Calculated properties

formula & case & functional & remark & result \\
\hline
loss of one I atom from adsorbed AlClI$_2$ to the surface, forming AlClI* and I*, on Al-terminated Ni$_2$Al$_3$(10$\bar{1}$1) & - & rev-vdW-DF2 & this method missed its lab check & intrinsic activation energy of the surface step, from the adsorbed reactant 0.25 eV; saddle-point energy with respect to the gaseous reactant -2.60 eV \\
the reaction Ir(EtCp)(chd)* → Ir(EtCp)* + chd* on Ir(111) precovered with 5.6 CO per nm² & 1.61 nm² cell, chd: 1,3-cyclohexadiene & optB88-vdW//rev-vdW-DF2 & the same calculation in rev-vdW-DF2 missed its lab check on clean surfaces' barriers; the barrier may be too high, as the path starts above the reactants' lowest state; DFT didn't follow the whole path & intrinsic activation energy of the surface step, from the adsorbed reactant 1.35 eV \\
SiH$_3$Cl* dissociation to SiH$_3$* and Cl* on the Ni/Si-terminated NiSi(111) surface at a preadsorbed CO coverage of 8.6 nm⁻² & A = 1.16 nm² & optB88-vdW//rev-vdW-DF2 & the same calculation in rev-vdW-DF2 missed its lab check on clean surfaces' barriers; the surface itself rearranges; the barrier may be too high, as the path starts above the reactants' lowest state; the layer rearranges into a higher form than its reference, and a lower one may exist & intrinsic activation energy of the surface step, from the adsorbed reactant 2.08 eV \\
surface reaction Al(CH$_3$)$_2$ClF* → Al(CH$_3$)$_2$F* + Cl* on aluminum-terminated D023-ZrAl$_3$(110) & - & RPBE//rev-vdW-DF2 & the barrier may be too low, as DFT didn't follow the whole path & intrinsic activation energy of the surface step, from the adsorbed reactant 0.68 eV \\
reaction Ni(dmap)2* → Ni(CH3N(CH3)CH2C(CH3)O)(dmap)* + H* on Al-terminated NiAl(100) & dmap: 1-dimethylamino-2-propoxide & RPBE//rev-vdW-DF2 & a bond is so stretched that an adsorbate may be little more than its pieces; the barrier may be too low, as DFT didn't follow the whole path & intrinsic activation energy of the surface step, from the adsorbed reactant 1.29 eV \\
surface reaction CH$_4$* → CH$_3$* + H* over η2-CuAl(001) (Al/Cu termination, b < c < a setting) & - & RPBE//rev-vdW-DF2 & - & intrinsic activation energy of the surface step, from the adsorbed reactant 1.62 eV; saddle-point energy with respect to the gaseous reactant 1.67 eV \\
dissociation of adsorbed CH$_3$CCHC into adsorbed CH$_2$CCHC and H on the Al/Ru-terminated RuAl(110) surface & - & r2SCAN+rVV10//rev-vdW-DF2 & the same calculation in rev-vdW-DF2 missed its lab check; the slab's lower magnetic state isn't used & intrinsic activation energy of the surface step, from the adsorbed reactant 0.30 eV \\
the reaction RhCp(CO)2* → Rh(cyclo[CCHCHCHCH])(CO)2* + H* on Rh(111) precovered with 7.6 CO per nm² & 1.57 nm² cell & RPBE//rev-vdW-DF2 & - & intrinsic activation energy of the surface step, from the adsorbed reactant 1.58 eV; saddle-point energy with respect to the gaseous reactant 1.52 eV; ΔE$_{TS}$ relative to the clean surface (gas-phase reference for both) 1.77 eV \\
the reaction cyclo[C(CH3)(O)CHCHCHCH]* → CH3C(O)CHCHCHCH* on Pt(111) & - & RPBE//rev-vdW-DF2 & - & intrinsic activation energy of the surface step, from the adsorbed reactant 0.83 eV \\
the reaction SiH3CH3* → SiH2CH3* + H* on Si-terminated tetragonal WSi2(112) precovered with 14.5 Si per nm² & 1.24 nm² cell & r2SCAN+rVV10//rev-vdW-DF2 & the same calculation in rev-vdW-DF2 missed its lab check on clean surfaces' barriers; the surface itself rearranges; the layer rearranges into a lower form than its reference; an adsorbed state may be short-lived; the search may have missed a lower arrangement of the layer & intrinsic activation energy of the surface step, from the adsorbed reactant 0.42 eV \\
TiF$_4$* dissociation to TiF$_3$* + F* over Al-precovered, Al-terminated Al$_3$Ti(110) (17.1 adatoms/nm²) & A = 1.4 nm² & rev-vdW-DF2 & this method missed its lab check on clean surfaces' barriers; a structure isn't fully relaxed; DFT didn't follow the whole path & intrinsic activation energy of the surface step, from the adsorbed reactant 0.07 eV; saddle-point energy with respect to the gaseous reactant -0.33 eV \\
breakup of surface-bound SiBr$_2$I into an adsorbed SiBr$_2$ fragment and one iodine adatom on the scandium/silicon-terminated (010) face of ScSi (c the shortest axis, b the longest) & - & rev-vdW-DF2 & this method missed its lab check; the saddle is mainly another motion than the bond's breaking; further bonds break past the saddle & intrinsic activation energy of the surface step, from the adsorbed reactant 0.12 eV \\
the reaction Mo(CH2CHCHCH2)(CH2CHCCH2)* → Mo(CH2CHCHCH2)* + CH2CHCCH2* on Mo(110) precovered with 8.0 O per nm² & 1.12 nm² cell & optB88-vdW//rev-vdW-DF2 & the same calculation in rev-vdW-DF2 missed its lab check on clean surfaces' barriers; the layer rearranges into a higher form than its reference, and a lower one may exist; DFT didn't follow the whole path & intrinsic activation energy of the surface step, from the adsorbed reactant 1.05 eV; reverse barrier referenced to the products adsorbed separately 1.14 eV \\
loss of one H atom from adsorbed CH$_3$CH$_2$C to the surface, forming CH$_3$CHC* and H*, on Si-terminated Mo$_5$Si$_3$(110) & - & r2SCAN+rVV10//rev-vdW-DF2 & the same calculation in rev-vdW-DF2 missed its lab check & intrinsic activation energy of the surface step, from the adsorbed reactant 0.43 eV \\
AlH(CH$_3$)I* dissociating to AlHI* + CH$_3$* on Al/Cu-terminated θ-CuAl$_2$ (101) & - & r2SCAN+rVV10//rev-vdW-DF2 & the same calculation in rev-vdW-DF2 missed its lab check & intrinsic activation energy of the surface step, from the adsorbed reactant 0.61 eV; saddle-point energy with respect to the gaseous reactant -1.33 eV \\
the reaction Ru(CH2CHCH2)2(cod)* → Ru(CH2CHCH2)(cod)* + CH2CHCH2* on Ru(0001) precovered with 1.9 CH2CHCH2 per nm² & 1.59 nm² cell, cod: 1,5-cyclooctadiene & optB88-vdW//rev-vdW-DF2 & the same calculation in rev-vdW-DF2 missed its lab check on clean surfaces' barriers; the path may rise further; a lower path may have been missed; only an estimate, as no saddle converged & intrinsic activation energy of the surface step, from the adsorbed reactant 0.54 eV \\
AlI$_3$* → AlI$_2$* + I* on F-precovered Al/Rh-terminated RhAl(110) (11.9 F/nm²) & A = 1.01 nm² & RPBE//rev-vdW-DF2 & the surface itself rearranges; the layer rearranges into a lower form than its reference; an adsorbed state may be short-lived; it may split as it lands; the layer has a lower arrangement that the search missed; the saddle has no imaginary mode on a rigid slab; counts from the reactant's rearranged layer; may include a further rebuilding of the surface & intrinsic activation energy of the surface step, from the adsorbed reactant 0.09 eV \\
elementary step SiH$_4$* → SiH$_3$* + H* on the EtCp-precovered (3.4 per nm²) Si-terminated CoSi$_2$(111) surface & A = 1.49 nm² & optB88-vdW//rev-vdW-DF2 & the same calculation in rev-vdW-DF2 missed its lab check on clean surfaces' barriers; the layer has a lower arrangement that the search missed; the barrier may be too high, as the path starts above the reactants' lowest state; DFT didn't follow the whole path & intrinsic activation energy of the surface step, from the adsorbed reactant 0.78 eV; saddle-point energy with respect to the gaseous reactant 0.44 eV \\
SiCl$_4$* dissociation to SiCl$_3$* + Cl* over Si-precovered, Si-terminated Mo$_3$Si(110) (8.9 adatoms/nm²) & A = 1.35 nm² & r2SCAN+rVV10//rev-vdW-DF2 & the same calculation in rev-vdW-DF2 missed its lab check on clean surfaces' barriers & intrinsic activation energy of the surface step, from the adsorbed reactant 1.22 eV; saddle-point energy with respect to the gaseous reactant 0.73 eV \\
elementary step Zr(CH$_3$)$_2$* → Zr(CH$_2$)(CH$_3$)* + H* on the Si-terminated ZrSi$_2$(021) surface, axes c < a < b & - & rev-vdW-DF2 & this method missed its lab check & intrinsic activation energy of the surface step, from the adsorbed reactant 0.72 eV \\
SiCl$_4$(ads) → SiCl$_3$(ads) + Cl(ads) on Si-terminated TaSi$_2$(10$\bar{1}$2), CH$_3$-precovered at 6.5 nm⁻² & A = 1.53 nm² & r2SCAN+rVV10//rev-vdW-DF2 & the same calculation in rev-vdW-DF2 missed its lab check on clean surfaces' barriers; the surface itself rearranges; the barrier may be too low, as DFT didn't follow the whole path & intrinsic activation energy of the surface step, from the adsorbed reactant 0.95 eV; saddle-point energy with respect to the gaseous reactant 0.57 eV \\
dissociation of adsorbed SiH$_3$CH$_3$ into adsorbed SiH$_2$CH$_3$ and H on the Si/Ti-terminated Ti$_5$Si$_3$(0001) surface & - & RPBE//rev-vdW-DF2 & the program warned about an electronic state; it probably has a faster way to split & intrinsic activation energy of the surface step, from the adsorbed reactant 0.49 eV; saddle-point energy with respect to the gaseous reactant -1.17 eV \\
hydrogen loss from adsorbed CH$_3$OH (CH$_3$OH* → CH$_2$OH* + H*) on the Si/Ti-terminated C54-TiSi$_2$(131) slab with bulk axes a < b < c & - & optB88-vdW//rev-vdW-DF2 & the same calculation in rev-vdW-DF2 missed its lab check; the barrier may be too low, as DFT didn't follow the whole path & intrinsic activation energy of the surface step, from the adsorbed reactant 1.12 eV; saddle-point energy with respect to the gaseous reactant -0.25 eV \\
elementary step CH$_2$OH* → CH$_2$* + OH* over Mo/Si-terminated MoSi$_2$(110) (tetragonal phase) & - & optB88-vdW//rev-vdW-DF2 & the same calculation in rev-vdW-DF2 missed its lab check & intrinsic activation energy of the surface step, from the adsorbed reactant 0.43 eV \\